HfNbC2 [R-3m] was studied in LDA, where its density of states within about 0.2 eV of the Fermi level equals 0.311 states/eV per atom and its mean Fermi velocity equals 6.442 10⁵ m/s.